Computed values

Formula & System & Method & Remark & Result \\
\hline
amorphous HfO2 with 6.7×10¹⁴ OH/cm² & HfCl4 adsorbed on a full inhibitor layer of FC6H4NH2 (bound by FC6H4NH2 + OH* → C6H5NF* + H2O; 3.3 per nm²), less one molecule per cell,, 1.19 nm² supercell, gas pressure 10 Pa & transition-state theory on r2SCAN+rVV10 & not checked against measurements; one patch of a glass that a learned potential made; with estimated vibrations & base-10 logarithm of the equilibrium fractional coverage of the intact adsorbate at 250 °C, without reactions 0.0 \\
bare (100) face of TiN & reaction [C6H6N]* + Mo(CO)6 → [C6H6N]Mo(CO)5* + CO at a full inhibitor layer of aniline (bound by aniline → C6H6N* + ½ H2; 4.5 per nm²), in-plane cell area 1.78 nm² & optB88-vdW//r2SCAN+rVV10 & not checked against measurements; from a constrained structure, not a true saddle & transition-state energy relative to the separated reactants 4.87 eV; activation barrier relative to the adsorbed state 5.30 eV \\